Computed values

According to HSE06-D3(BJ)//r2SCAN+rVV10, the ligand transfer F* + Al(CH3)3 → CH3* + AlF(CH3)2, which hands CH3 to a top Zn atom (originally bonded to 4 F and 1 O; already with 1 CH3 in place of as many F; already 4.5 Å from its original site) on fluorinated (10$\bar{1}$0) facet of wurtzite-phase ZnO carrying 11.9 F per square nanometre (periodic surface cell, 1.34 nm² in area) (remark: not checked against measurements; the surface is metastable, as it has a lower form) has a relative energy of the most stable bound configuration found, referenced to the separated reactants of -2.26 eV and a ΔE$_{r}$ from the lowest-energy bound state found to the separated products of 1.86 eV.